Q: What does hybrid DFT (HSE06) give for an Y–Al defect pair (Y_Zr–Al_Zr) in ordered Hf₀.₅Zr₀.₅O₂ [Pc] (polar orthorhombic phase, Hf and Zr in alternate (001) planes, charge -1, spin 1/2, about C1 symmetry, nucleus: Hf with 7 O at 2.03 to 2.30 Å, 2.3 Å from the atom with the most spin) (remark: this charge is never the stable one)?
A: The net unpaired spin inside the atomic Voronoi polyhedron is -0.007 electrons and the integrated d spin density inside the atomic PAW sphere is -0.006 electrons.

Q: What does r2SCAN on HSE06 geometries give for a vacancy–Si defect pair (Vac_La–Si_La) in hexagonal La₂O₃ [P3̄m1] (charge -1, spin 1/2, about C1 symmetry, nucleus: Si with 4 O at 1.63 to 1.68 Å and 1 La at 3.25 Å, part of the defect, 3.85 Å from the atom with the most spin) (remark: this charge is never the stable one)?
A: The net unpaired spin inside the atomic Voronoi polyhedron is 0.000 electrons.

Task: estimate the DD-PBE0 on HSE06 geometries result for Y replacing Hf (Y_Hf) in ferroelectric orthorhombic HfO₂ (charge +1, spin 1, about C1 symmetry, nucleus: Hf with 7 O at 2.02 to 2.18 Å, 2.18 Å from the atom with the most spin) (remark: a lower, rearranged state exists; the defect's images may have set the spin's place; the electron may be partly the host's own).
Answer: net unpaired spin inside the atomic Voronoi polyhedron -0.023 electrons

Q: What does r2SCAN on HSE06 geometries give for a Ga–Be defect pair (Ga_Si–Be_Si) in 4H-SiC [P6₃mc] (4H polytype, charge 0, spin 1/2, on the hexagonal site of Si and the hexagonal site of Si, about C1 symmetry, nucleus: Si with 4 C at 1.86 to 1.90 Å, 1.86 Å from the atom with the most spin) (remark: not fully relaxed; probably depends on the cell's size)?
A: The net unpaired spin inside the atomic Voronoi polyhedron is -0.001 electrons.

Q: What does hybrid DFT (HSE06) give for Mn replacing Ti (Mn_Ti) in rutile (TiO₂) (charge -1, spin 2, about D2h symmetry, nucleus: Ti with 6 O at 1.89 to 2.00 Å, 2.9 Å from the atom with the most spin, mean of 2 alike)?
A: The net unpaired spin inside the atomic Voronoi polyhedron is 0.019 electrons, the net s-electron spin within the atom's projector augmented-wave sphere is 0.001 electrons and the integrated d spin density inside the atomic PAW sphere is 0.019 electrons.

Task: estimate the hybrid DFT (HSE06) result for Hg replacing Si (Hg_Si) in zincblende Si₀.₅Ge₀.₅ [F4̄3m] (an ordered alloy, charge +1, spin 3/2, about Td symmetry, nucleus: Ge with 4 Si at 2.40 Å, 6.08 Å from the atom with the most spin, mean of 12 alike) (remark: the ground state is unsure; probably depends on the cell's size; sensitive to the k-mesh).
Answer: net unpaired spin inside the atomic Voronoi polyhedron 0.034 electrons, net s-electron spin within the atom's projector augmented-wave sphere 0.002 electrons, p contribution to the site's PAW-sphere spin magnetisation 0.021 electrons and integrated d spin density inside the atomic PAW sphere 0.001 electrons

Task: estimate the r2SCAN on HSE06 geometries result for a Te–Au defect pair (Te_Si–Au_Si) in Si-I (charge +1, spin 1, about C3v symmetry, nucleus: Si with 4 Si at 2.35 to 2.36 Å, 5.92 Å from the atom with the most spin, mean of 6 alike) (remark: the ground state is unsure).
Answer: net unpaired spin inside the atomic Voronoi polyhedron 0.035 electrons

Q: What does DD-PBE0 on HSE06 geometries give for Co at an interstitial site (Coᵢ) in ZB GaAs (charge +1, spin 1, about Td symmetry, nucleus: Co with 4 Ga at 2.57 Å and 6 As at 2.83 Å, part of the defect and with the most spin)?
A: The net unpaired spin inside the atomic Voronoi polyhedron is 1.785 electrons.

Task: estimate the PBEsol on HSE06 geometries result for a N–Al defect pair (N_Ge–Al_Ge) in diamond-cubic Ge [Fd3̄m] (at the measured lattice, charge -1, spin 1/2, about Cs symmetry, nucleus: Ge with 4 Ge at 2.45 Å, 6.22 Å from the atom with the most spin) (remark: this charge is never the stable one).
Answer: net unpaired spin inside the atomic Voronoi polyhedron 0.018 electrons